Mg₆PdIn₅ (Cmmm) by r²SCAN => cell volume per atom 21 Å³/atom
C₄H₁₂Cl₄Se₂Te (P2₁/c) by r2SCAN+rVV10 => single-crystal elastic constant C11 14.5 GPa, single-crystal elastic constant C12 13.2 GPa, single-crystal elastic constant C13 6.1 GPa, single-crystal elastic constant C22 22.5 GPa, single-crystal elastic constant C23 9.9 GPa, single-crystal elastic constant C33 19.5 GPa
CdZnTe2 (P3m1) by r2SCAN with spin–orbit coupling => SOC-induced split-off energy of the valence band 0.82 eV, spin splitting ΔE_VB 0.00 meV, spin-splitting energy ΔE (CB) 0.00 meV, spin-splitting coefficient α_CB 0.10 eV Å
Tm₂CBrCl (P3m1) by r2SCAN+rVV10 shifted to the HSE06 gap => static refractive index n(0) 2.55, ε_∞ 6.51, refractive index at 589 nm 2.65, static electronic birefringence 0.310, birefringence Δn at 589 nm 0.090, direct absorption onset at α = 1 μm⁻¹ 1.74 eV
CsAl(SO₄)₂ (P-3m1) by r²SCAN => energy above the convex hull 31 meV per atom, crystal binding energy relative to isolated atoms 4.77 eV/atom, ρ_calc 3.15 g/cm³
BaIn₂Ga (Amm2) by r²SCAN => Ba-5d N(E_F) per eV per Ba atom 0.50, In-5s N(E_F) per eV per In atom 0.067, In-5p N(E_F) per eV per In atom 0.26, Ga-4s N(E_F) per eV per Ga atom 0.078, Ga-4p N(E_F) per eV per Ga atom 0.37
BaCeAgS3 (Cmcm) by r2SCAN+rVV10 shifted to the HSE06 gap => direct absorption onset at α = 1 μm⁻¹ 3.18 eV, theoretical absorption onset relative to the band gap 0.51 eV, direct absorption onset at α = 10 μm⁻¹ 4.99 eV, direct-transition absorption coefficient α(589 nm) 0.00 per μm, ideal PCE at 0.5 μm absorber thickness (direct transitions only) 2.3 %
BaAu₄Sn₁₂ (Im-3) by r²SCAN => rigidity modulus 27.2 GPa, Young's modulus 71.9 GPa, Poisson's coefficient ν 0.32, ρ_calc 8.64 g/cm³, modulus of hydrostatic compression 67.0 GPa, A^U 0.16